Calculated properties

According to PBEsol ΔSCF on r2SCAN+rVV10 geometries, a Ta atom (in C12H29N3Ta; bonded to 3 N, and to 3 O of the surface) of the adsorbed product of the step O-H* + Ta(NtBu)(NEt2)3 → O-Ta(NtBu)(NEt2)2* + HNEt2 on hydroxylated (001) surface of monoclinic ZrO2 with 7.5 bridging OH groups per nm² (adsorbed at an areal density of 0.93/nm²) (remark: not checked against measurements; the product may have lower forms; less sure for a transition metal in a compound) has a core-level Ta 4f7/2 binding-energy shift (relative to Ta bonded to 4 N in gaseous Ta(NtBu)(NEt2)3) of 0.28 eV.
At the rev-vdW-DF2 level, interstitial Cl beneath the Ni-terminated (100) surface of δ-Ni2Si (axes b < a < c, 1.9 Cl atoms/nm², most stable site 2.15 to 4.3 Å deep) (remark: a whole plane shifted sideways, so it may depend on the slab's size; metastable, as a structure with a displaced host atom lies over 1 eV lower) shows a height of Cl relative to the top atomic plane of the clean surface of -4.58 Å, a shortest Cl–Ni distance of 2.09 Å, a shortest Cl–Si distance of 2.17 Å and an AIM atomic charge q_Cl of -0.73 e.
At the rev-vdW-DF2 level, SiH2I2* → SiHI2* + H* on CoSi(100) (Co/Si-terminated) with 3.2 nm⁻² of preadsorbed N,N'-dimethylacetamidinate (1.56 nm² cell, Me-amd: N,N'-dimethylacetamidinate) (remark: the layer has a lower arrangement that the search missed; the barrier may be too low, as DFT didn't follow the whole path) shows a Si-H bond length in the transition state (breaking bond) of 2.32 Å, a ν_imag of the transition state (magnitude, slab frozen) of 388 cm-1, a transition-state net Bader charge of the adsorbate of -0.48 e and a ZPE correction to the forward barrier of -0.08 eV.
According to rev-vdW-DF2, atomic Cl on the Si/Ti-terminated C54-TiSi2(131) surface (axes chosen so that a < b < c, 1.4 chlorine atoms per square nanometre, energetically most favourable site) (remark: this method missed its lab check on pure metals) has a reaction energy of HCl(g) → Cl* + ½ H2(g), negative if exothermic of -2.02 eV.
According to ωB97M-V/SMD//B3LYP-D4, oxidation by aqueous HO2⁻ of the Si–H bond in silicon modeled as a Si(SiH3)3–H cluster (etchant conc. 1 M, 4 added explicit waters, alternate to the lowest path located, single-step oxidation mechanism) (remark: this method missed its lab check; probably too high, as this functional overestimates saddles with a long O-O bond) has a Gibbs free energy barrier at 25 °C (largest rise from the reactants or any preceding minimum) of 99.2 kJ/mol.
According to HSE06 on r2SCAN geometries, a Zn atom (bonded to 4 O at 1.87 to 2.09 Å) in amorphous In-Ga-Zn oxide (In:Ga:Zn = 1:1:2) (defect-free, quenched sample 7) (remark: such values missed their lab check; a learned potential made the glass) has a ⁶⁷Zn quadrupole coupling constant (C_Q) of -23.1 MHz.
According to r2SCAN with half a core hole, an O atom (of a hydroxyl; neighbours Ga at 1.88 Å (which has 5 O), Zn at 2.12 Å (4 O); H at 0.970 Å; 0.97 Å from the defect) at interstitial H (charge +1; as a hydroxyl; nearest metals Ga at 2.4 Å, Zn at 2.7 Å, Ga at 2.8 Å, Zn at 2.8 Å and Ga at 3.4 Å) in a-GaZnO (Ga:Zn = 1:1) (smeared by 1 eV, energy axis anchored to the peak position measured for ZnO) (remark: not checked against measurements; a learned potential made the glass) has an O K-edge absorption cross section at the 1st of 2 peaks of 1.35 Mb and a cross section at the 2nd of 2 maxima in the O K-edge NEXAFS of 0.99 Mb.
According to ωB97M-V//r2SCAN+rVV10, the reaction O-H* + SiCl4 → O-SiCl3* + HCl (first ligand exchange) on hydroxylated wurtzite ZnO(10-10), with 3.0 terminal OH, 3.0 bridging OH and 3.0 H2O per nm² (1.34 nm² cell) (remark: not checked against measurements; a surface atom is also pulled from its site) has a reaction energy from separated reactants to separated products of 0.35 eV and an energy needed to release the adsorbed product into the gas phase of 0.45 eV.
At the r2SCAN+rVV10 level, an O vacancy near the interface of amorphous HfO2 on single-layer WS2 (3.2 Å into the amorphous HfO2 from interface 1, total charge 0, reaction: among the atoms of the O vacancy + H2, a step that breaks Hf-H and forms Hf-H) (remark: one path at one site in one model; a more direct path may be much lower; the start was held apart, and is no minimum; a doubtful saddle; no saddle lies above both ends; not checked against measurements) shows an activation energy of the forward reaction of 0.00 eV.
According to r2SCAN, an O atom (bonded to 1 In and 2 Ga; 3.20 Å from the defect) at an O vacancy with one H 3.4 Å away (charge +1; as H on metal; the missing O was bonded to 1 In and 3 Ga; the metals nearest to the vacant site are Ga at 1.8 Å, Ga at 2.0 Å, Ga at 2.2 Å, In at 2.7 Å and Ga at 3.3 Å) in a-InGaO (In:Ga = 1:2) (remark: not checked against measurements; a learned potential made the glass; without the cell's charged background, about 0.2 eV higher per unit of positive charge; with the core hole its sign may differ) has an initial-state O 1s binding energy relative to the average for oxygen in the defect-free film of 0.32 eV and an O 1s binding energy shift in the initial-state approximation, relative to the same atom without the defect of -0.06 eV.
At the r2SCAN+rVV10 level, a shorted capacitor of polar (Pca21) Hf0.5Zr0.5O2 (001) between N-ended TiN(111) electrodes (8 cation planes thick, ordered alloy, rock-salt TiN strained to fit the film, abrupt single-domain model, polarization counted from cubic fluorite, with 1 O added for each outermost cation at its top interface, polarized away from the top interface) (remark: not checked against measurements; an electrode reconstructed; sensitive to spin) shows an electric displacement at the centre of the film of 60.8 μC/cm2.
At the r2SCAN level, an O atom (bonded to 3 Ga; 2.96 Å from the defect) at interstitial H (charge +1; as a hydroxyl; nearest metals Ga at 2.4 Å, Ga at 2.4 Å, Ga at 2.6 Å, Ga at 2.9 Å and Ga at 2.9 Å) in a-GaZnO (Ga:Zn = 2:1) (remark: such values missed their lab check; a learned potential made the glass; includes a lasting rearrangement of the glass) shows a ¹⁷O NMR quadrupolar coupling parameter C_Q of 5.59 MHz and an asymmetry parameter η of the electric field gradient tensor of 0.10.
At the CCSD(T)//ωB97X-D3(BJ) level, the gas-phase dissociative ionization e⁻ + ReI5 → ReI4 + I⁺ + 2 e⁻ (remark: not checked against measurements; includes a large, rough spin-orbit shift) shows a 0 K thermochemical limit for the reaction of 11.59 eV.
At the HSE06 level, the P interstitial in Bi3SbTe6 (space group R-3m, #166) (alloy with ordered site occupancies) (remark: a lower state may be missing; this method missed its lab check) shows a maximum stable charge state of 3 e and a minimum stable charge q_min of -1 e.
At the HSE06 level, a pair made of the Cu interstitial and C at the O position in quartz (SiO2) (space group P3221, #154) (net spin moment: 0 μB for charge +3, 1 μB for charge +2, metastable defect configuration for charge +2) (remark: the same atoms are lower as another defect; a lower electronic state was found; the pair isn't bound at some charges; an unsure charge correction; such values missed their lab check) shows a structural relaxation energy of the q = +3 state from the atomic positions of the q = +2 state of 1.56 eV and a structural relaxation energy of the q = +2 state from the atomic positions of the q = +3 state of 1.61 eV.
At the RPBE + harmonic transition-state theory on rescaled r2SCAN geometries and vibrations level, Cl migration by the interstitial mechanism in IrSi (space group Pnma) (in the fastest direction, along [010], under 1 bar of Cl2, as if the solution stayed dilute and no compound formed) (remark: not checked against measurements; the small cell strains the interstitial, raising its energy; the small cell strains the saddle, raising its energy) shows a log10 permeability in atoms/(m·s) at 100 °C of -62.3, a log10 permeability in atoms/(m·s) at 400 °C of -26.9 and a log10 permeability in atoms/(m·s) at 800 °C of -10.5.